{"formula": "TaVSi", "sg": "P-62m", "xc": "DFT (r2SCAN)", "total DOS at the Fermi energy calculated with SOC [per eV per atom]": 0.25, "E_coh (SOC) [eV/atom]": 6.22}
{"formula": "lanthanum fluoride sulfide", "sg": "P-6m2, no. 187", "xc": "DFT (r2SCAN)", "ab-plane hole mass [m_e]": 1.5, "effective mass of holes in the c direction [m_e]": 1.2}
{"formula": "sodium americium chloride Na3AmCl6", "sg": "R3, no. 146", "xc": "r2SCAN+rVV10", "N_v at 300 K [cm^-3]": 1.4e+21, "ΔE to next VB (same spin) [eV]": 0.00, "absolute energy difference between the majority- and minority-spin VBMs [eV]": 1.64}
{"formula": "C11H13N5", "sg": "P-1, no. 2", "xc": "hybrid DFT (HSE06)", "calculated band gap [eV]": 5.24}